DFT results

When Sc2BiAl3O9 (Cmmm) is calculated with MACE-MPA-0 (machine-learned potential), the lowest q = 0 optical phonon frequency ν_opt (minus sign if imaginary) is -270.5 cm⁻¹.

When MgZnO2 (P3m1) (ε_biax = -3% in the (0001) plane) is calculated with DFT (PBEsol), the lowest q = 0 optical phonon frequency ν_opt (minus sign if imaginary) is 113.6 cm⁻¹ and the ⟨ε∞⟩ is 3.759.

When a freestanding sheet of MoSSe (ε = +3.6% along the shortest lattice translation, zero transverse strain) is calculated with PET-OMAD-S (machine-learned potential), the lowest q = 0 optical phonon frequency ν_opt (minus sign if imaginary) is 195.9 cm⁻¹.

We ran DFT (PBEsol) on InAuSb2 (P3m1) (in the InGaSb2 lattice) and found that its lowest q = 0 optical phonon frequency ν_opt (minus sign if imaginary) is 19.02 cm⁻¹.